First-principles data

| formula | symmetry | functional | ΔHf [eV atom⁻¹] |
|---|---|---|---|
| Mg3ZnS4 | P-43m | r2SCAN+rVV10 | -1.46 |